Calculated properties

We ran GGA-PBEsol on the band of the rock of CH2 bonded to C and N (mixed with the rock of CH2 bonded to two C; the highest in wavenumber of 4 such; one mode per cell) at the reacting site after the step O-H* + SiMe3(NC4H8) → O-SiMe2(NC4H8)* + CH4 on hydroxylated α-cristobalite SiO2(101) (single silanols, 4.9 OH/nm²) (1.6 nm² cell) (remark: not checked against measurements; the product may have lower forms) and found that its absolute IR intensity A per cell (E-field perpendicular to the surface) is 0.0 km/mol.